First-principles data

compound & symmetry & system & theory & result \\
\hline
SrCu2O2 & I4_1/amd, tetragonal & +0.5% equibiaxial strain in (110) & PET-OMAD-S (machine-learned potential) & energy relative to the unstrained cell 0.255 meV/atom; mean in-plane stress, positive in tension 0.574 GPa \\
Fe2Pd3Pt2Ni & Amm2, orthorhombic & uniaxially strained by -4.5% along [010] & EAM (force field) & energy relative to the unstrained cell 15.69 meV/atom; uniaxial stress, positive in tension -8.700 GPa \\